{"compound": "monoclinic HfO2", "space_group": "P21/c", "system": "Sc_Hf–Ta_Hf, charge +1, spin 1/2, about C1 symmetry, nucleus: Sc with 7 O at 2.05 to 2.31 Å, part of the defect, 2.19 Å from the atom with the most spin", "method": "r2SCAN on HSE06 geometries", "remark": "not checked against measurements", "scandium-45 quadrupole coupling constant (QCC) [MHz]": -13.1}
{"compound": "MgO", "space_group": "Fm-3m", "system": "F on O's site next to Sc on Mg's site, charge 0, spin 1, about Cs symmetry, nucleus: Sc with 5 O at 2.19 to 2.26 Å and 1 F at 2.34 Å, part of the defect and with the most spin", "method": "HSE06 hybrid DFT", "remark": "not checked against measurements; the ground state is unsure", "scandium-45 quadrupole coupling constant (QCC) [MHz]": 15.4, "nuclear quadrupole coupling asymmetry η": 0.67}
{"compound": "m-ZrO2", "system": "La_Zr–Sc_Zr, charge -1, spin 1/2, about C1 symmetry, nucleus: Sc with 7 O at 2.03 to 2.66 Å, part of the defect, 2.04 Å from the atom with the most spin", "method": "HSE06 hybrid DFT", "remark": "not checked against measurements; this charge is never the stable one", "scandium-45 quadrupole coupling constant (QCC) [MHz]": 12.8, "nuclear quadrupole coupling asymmetry η": 0.81}